Calculated properties

PdPtCu<sub>2</sub> in R3m was studied in r2SCAN, where its Fermi-level density of states g(E<sub>F</sub>) in the presence of SOC equals 0.42 per eV per atom.